Computed values

crystal; case; functional; remark; Al–S separation, Al with coordination 6 [Å]; Al–Se separation, Al with coordination 6 [Å]; min. Al-Se bond length (Al CN 4) [Å]; maximum Al–Se bond length for Al with coordination number 4 [Å]
an α-In2Se3-type monolayer of Al2SSe2 (S-Al-Se-Al-Se from the bottom); the polar form is the one with its fourfold metal below, in the reversed form with its fourfold metal above, on the polar form's lattice; r2SCAN+rVV10; not checked against measurements; 2.37; 2.67; 2.29; 2.41